Crystal & Space group & Functional & Average volume per atom [Å³/atom] \\
\hline
Ag$_{2}$PdF$_{4}$ & P2$_{1}$/c, monoclinic & r2SCAN meta-GGA & 14.3 \\